Computed values

crystal; symmetry; method; remark; calculated E_gap [eV]; measured
Al7Ag5Ba; Imm2; r2SCAN meta-GGA; -; 0.0; -
barium orthogermanate (Ba2GeO4); Pna21; HSE06 hybrid DFT; -; 6.0; -
gold (Au); Fm-3m; GGA-PBEsol; -; 0.0; band gap = 0 eV (a metal, no gap)
M′-type samarium tantalate; -; HSE06 hybrid DFT; 4f levels left out; 5.6; SmTaO4 (monoclinic): optical gap = 3.68 eV (diffuse reflectance)
In2K3Te4; Pnnm; r2SCANh; -; 0.0; -
TiMoB2; Amm2; r2SCAN+rVV10; -; 0.0; -
SnCd7Mg8Te8Se8; P1; HSEsol; -; 1.4; -
ordered Mg0.2Cd0.8Se; P3m1; HSE06 hybrid DFT; -; 1.7; -